Calculated properties

[r2SCAN+D3(BJ)] CaSc2Zn9(100) surface (space group No. 12), d_slab = 12.8 Å: density of states within about 0.2 eV of the Fermi level = 0.541 states/eV per atom
[r2SCAN meta-GGA] Zr5Ge2Sb (space group No. 69): lattice constant a = 10.12 Å, lattice constant b = 10.12 Å, lattice constant c = 12.88 Å
[HSE06 hybrid DFT] Hg2Zn3Se4Te(010) surface (space group No. 44), d_slab = 6.3 Å: electron affinity = 3.9 eV
[r2SCAN meta-GGA] Fe7Co2(10-10) surface (space group No. 164), d_slab = 6.9 Å: net magnetic moment = 2.6 μB/atom
[DFT (PBEsol)] rhombohedral BaCeO3 (space group R-3c), (11-20) surface, 12.5 Å film: ionization energy = 5.0 eV
[HSE06 hybrid DFT] Hf7PdN8 (space group No. 8), near configuration: density of states within about 0.4 eV of the Fermi level = 0.179 states/eV per atom
[vdW-DF-cx] Mo2Se3Te (space group No. 160), V_Te× center, 24-atom cell, chemical potentials of the pure elements (remark: doubtful: it includes the strain energy of another functional's geometry): formation energy = 2.3 eV
[DFT (PBEsol)] La3MnGaSe7 (space group No. 173), V_Se× center (site 2 of 3), calculated in a cell of 24 atoms (remark: not the ground state): largest shift of a host atom = 0.558 Å
[r2SCAN meta-GGA] Ag3InGa3(0001) surface (space group No. 194), d_slab = 9.5 Å: surface energy = 0.5 J/m2
[M08-HX] Sr8Zn6SF27 (space group No. 174) (remark: doubtful): calculated widest gap near the Fermi level = 5.738 eV
[HSE12s] Zr2Cr3Si (space group No. 194), V_Si× center, calculated in a cell of 36 atoms: density of states within about 0.4 eV of the Fermi level = 0.713 states/eV per atom
[HISS] Mg2Zn3S5 (space group No. 119): calculated band gap = 4.2 eV